| crystal | symmetry | case | method | remark | result |
|---|---|---|---|---|---|
| antimony | P4/mmm, #123 | - | WC+SOC | - | DOS within ~0.4 eV of EF 0.507 states/eV per atom |
| Hf3VO8 | Pmmm, #47 | - | PBE | doubtful | DOS within ~0.4 eV of EF 0.212 states/eV per atom; spin polarization around the Fermi energy 99.57 % |
| TiNb5CN5 | P3m1, #156 | under an applied pressure of 8 GPa | WC | - | DOS within ~0.4 eV of EF 0.423 states/eV per atom |
| SiAs2 | Pa-3 | on the lattice of SiP2 | PBE | - | DOS within ~0.4 eV of EF 0.144 states/eV per atom |
| Co3NiSi8 | R-3m, #166 | - | r²SCAN | - | DOS within ~0.4 eV of EF 0.255 states/eV per atom |
| SnGeSi5C5 | Cm, #8 | (001) in-plane biaxial strain of -2% | PBEsol | - | DOS within ~0.4 eV of EF 0.145 states/eV per atom; strain energy per atom 8.200 meV per atom; average of the two in-plane principal stresses (tension taken as positive) -4.053 GPa |
| W2NCl8 | P-1, #2 | +2% biaxial strain in (001), no Poisson relaxation | rev-vdW-DF2 | doubtful | DOS within ~0.4 eV of EF 0.427 states/eV per atom |
| Nb4CN3 | Pmm2, #25 | shear strain of +2.25% between the [100] and [001] directions | PBE | - | DOS within ~0.4 eV of EF 0.322 states/eV per atom; strain energy per atom 3.496 meV per atom; tangential stress 4.418 GPa |